orthorhombic Be2Cd3Te5 (No. 44) was studied in DFT (r2SCAN), where its electron effective mass equals 0.14 m₀.
tetragonal Au6NiPd (No. 139) was studied in PBEsol+DMFT, where its maximum dynamically screened moment of a d shell in the paramagnetic state equals 0.553 μB, its largest unscreened (instantaneous) d-shell local moment equals 1.016 μB and its mass enhancement factor equals 1.940.
Within SevenNet-l3i5 (machine-learned potential), hexagonal C2GaPbZr4 (No. 187) is found to have a minimum optical phonon frequency ω_min at the Γ point (imaginary modes negative) of 56.82 cm-1.
Within DFT (r2SCAN), orthorhombic O8RuSb2Ti (No. 38) is found to have a density of electronic states g(E) within roughly 0.4 eV on either side of the Fermi level of 0.397 states/eV per atom.
monoclinic La4O4S3Se (No. 8) was studied in DFT (r2SCAN), where its volume per atom equals 19.9 Å³/atom.
rhombohedral As2Ga4NP (No. 160) was studied in vdW-DF2, where its calculated E_gap equals 0.00 eV.
Within hybrid DFT (HSE06), rhombohedral InMg2MoO6 (No. 146) is found to have a net magnetic moment μ of 0.10 μB/atom.
rhombohedral CrNi3Te4 (No. 160) (parallel spin alignment) was studied in hybrid DFT (HSE06), where its maximum site-projected spin moment equals 3.052 μB.
orthorhombic ordered LaCd3Si0.5Ge0.5 (No. 38) was studied in DFT-PBEsol, where its volume per atom equals 22.8 Å³/atom.
Within DFT (r2SCAN), cubic Cl6GaY (No. 225) is found to have an electron effective mass of 0.46 m₀.
Within DFT (LDA), triclinic C4H10Br2CuN10 (No. 2) is found to have a maximum site-projected spin moment of 0.465 μB.
Within BEEF-vdW, orthorhombic LaPtSn2 (No. 63) is found to have a density of electronic states g(E) within roughly 0.2 eV on either side of the Fermi level of 0.424 states/eV per atom.